First-principles data

- B2 KCl (space group Pm-3m), (110) surface, 13.6 Å film: DFT-PBE E_vac − E_CBM 1.33 eV [experimental value: KCl (Fm-3m): electron affinity = 0.4 eV]
- ordered K₀.₈Na₀.₂Cl(100) slab (space group C2/m, No. 12), 6.4-Å-thick slab: DFT-PBE E_vac − E_CBM 1.95 eV
- In₂GaAs₃(100) slab (space group I-4m2, No. 119), 6.3-Å-thick slab: optB88-vdW E_vac − E_CBM 4.63 eV
- Li₂AgBr₃(010) slab (space group C2/m, No. 12), 18.0-Å-thick slab: DFT-PBE E_vac − E_CBM 3.30 eV